r2SCAN gives GdBiV6O18 [P1] a G-modulus of 19 GPa and an elastic modulus of 49 GPa. r2SCAN predicts that Sc2GeN2 [P4/nmm] has a G-modulus of 43 GPa and an elastic modulus of 109 GPa. r2SCAN gives W4ReSi10 [I4/m] a G-modulus of 189 GPa and an elastic modulus of 447 GPa. r2SCAN+rVV10 predicts that NaCrAs [P4/nmm] has a G-modulus of 27 GPa and an elastic modulus of 68 GPa. r2SCAN predicts that Tl4In2Cr3HfTi2Se16 [P-1] has a G-modulus of 14 GPa and an elastic modulus of 36 GPa. PBEsol gives Ca5YGe3 [Imm2] a G-modulus of 25 GPa and an elastic modulus of 62 GPa. r2SCAN+rVV10 gives Na3Al14Ge2 [I4/mmm] a G-modulus of 25 GPa and an elastic modulus of 65 GPa. r2SCAN predicts that Co6Pt18BP3 [P4/mmm] has a G-modulus of 83 GPa and an elastic modulus of 222 GPa. r2SCAN predicts that AgSbO3 [R-3c] has a G-modulus of 87 GPa and an elastic modulus of 225 GPa. r2SCAN gives TlGaTi4O10 [I4/m] a G-modulus of 52 GPa and an elastic modulus of 138 GPa. r2SCAN+rVV10 predicts that Tl5Te3 [I4/mcm] has a G-modulus of 13 GPa and an elastic modulus of 35 GPa. r2SCAN gives LaYbYHfSe6 [R3] a G-modulus of 23 GPa and an elastic modulus of 62 GPa. r2SCAN predicts that Ta16CuGe4C8Se8 [P63/mmc] has a G-modulus of 47 GPa and an elastic modulus of 124 GPa. LDA gives Hf6Ta3Sn4C6 [P-3m1] a G-modulus of 100 GPa and an elastic modulus of 251 GPa. r2SCAN gives Zr3Si2AsSe3 [Pmmn] a G-modulus of 52 GPa and an elastic modulus of 130 GPa. r2SCAN gives Ba6Mg19In4 [P1] a G-modulus of 23 GPa and an elastic modulus of 55 GPa. r2SCAN+rVV10 predicts that Y4C7 [P21/c] has a G-modulus of 69 GPa and an elastic modulus of 174 GPa. r2SCAN predicts that Na2Ti4Nb5N11 [P-6m2] has a G-modulus of 147 GPa and an elastic modulus of 361 GPa. r2SCAN predicts that CaAl2O4 [P21/m] has a G-modulus of 83 GPa and an elastic modulus of 212 GPa. r2SCAN gives SrCa2SnTe4 [Cm] a G-modulus of 21 GPa and an elastic modulus of 53 GPa. r2SCAN predicts that MgAs2O6 [P42/mnm] has a G-modulus of 129 GPa and an elastic modulus of 320 GPa. r2SCAN+U gives CuVO4 [P-1] a G-modulus of 68 GPa and an elastic modulus of 170 GPa. r2SCAN gives ZrMo2N4 [Pbcn] a G-modulus of 131 GPa and an elastic modulus of 337 GPa. r2SCAN gives Li9Zn7N8 [F-43m] a G-modulus of 88 GPa and an elastic modulus of 213 GPa.